crystal	symmetry	system	method	result
LiInBr2	P4/mmm	-	DFT-PBE	ΔH_f -0.99 eV atom⁻¹
Cl8HfSn	P2, monoclinic	[100] axis strained by -4.5%, remaining dimensions unchanged	PBE+D3(BJ)	average nearest-neighbor distance 2.381 Å; shortest Hf–neighbor distance in the first coordination shell 2.314 Å; distance from Hf to its farthest first-shell neighbor 2.660 Å
B2NP	P-6m2	-	DFT (LDA)	ΔH_f 0.06 eV atom⁻¹
O6Pb2TiZr	P4mm, tetragonal	(001)-plane biaxial strain: -1.2%	r2SCAN+rVV10	strain energy 2.153 meV per atom; average in-plane stress (tensile positive) -2.035 GPa
Zn2ZrGeO6	R3	-	DFT-PBE	calculated energy gap 3.23 eV
NbRe3	Cmmm, orthorhombic	-	SevenNet-l3i5 (machine-learned potential)	ΔH_f -0.05 eV atom⁻¹
Al2O4Zn spinel	Fd-3m, cubic	-	HSE06@PBE	calculated energy gap 5.91 eV
hexagonal BN	-	(0001)-plane biaxial strain: -1.5%	vdW-DF	effective mass of electrons 0.54 m_0